rev-vdW-DF2 run on chd adsorbed on Rh(111) precovered with 1.9 (EtCp) per nm², 1.57 nm² cell, chd: 1,3-cyclohexadiene finished: closest C(ads)–Rh(surf) contact = 2.11 Å, longest intra-adsorbate C-C bond length = 1.53 Å